Simulation summary

cubic lithium scandium iridium arsenide (LiScIrAs) in F4̄3m, no. 216 by r2SCAN meta-GGA → bulk modulus B0 132 GPa
K6NaMg7H8F13 in Pmm2 by r2SCAN meta-GGA (remark: or more) → heaviest principal electron mass 50 m0, largest principal effective mass of holes 50 m0
NaCaI3 in R3c by r2SCAN meta-GGA → crystal density 3.74 g cm⁻³, formation energy with respect to competing phases 25 meV atom⁻¹, E_coh per atom 3.07 eV per atom
orthorhombic yttrium aluminum boride (YAlB₄) in Cmmm, no. 65, spin-orbit: if heavy by phonons alone in r2SCAN, at 300 K → intrinsic (phonon-limited) resistivity ρ at 300 K 11.01 uOhm cm, r2SCAN electron mean free path at 300 K, including any spin-orbit correction 23.5 nm
cubic ordered Mg₀.₂₅Zn₀.₇₅ in Pm3̄m, no. 221 by DFT (PBEsol) → average volume per atom 15.5 Å³ per atom
Sc3HfN4 in P63/mmc by G0W0 from r2SCAN → τe at 2 eV (G₀W₀) 6.9 fs, mean free path for inelastic scattering of 2 eV electrons at the G0W0 level 2.7 nm, mean free path for inelastic scattering of 5 eV electrons at the G0W0 level 0.7 nm, quasihole lifetime at 2 eV from one-shot GW 14.6 fs, hole λ_inel (2 eV, G₀W₀) 4.6 nm
cubic rhodium telluride (Rh₂Te) in Fm3̄m, no. 225 by r2SCAN meta-GGA → crystal density 10.22 g cm⁻³, formation energy with respect to competing phases 43 meV atom⁻¹, E_coh per atom 4.59 eV per atom, DOS(EF) 0.79 per eV per atom
NASICON-type NaZr₂(PO₄)₃ by r2SCAN+rVV10 → bulk modulus B0 95 GPa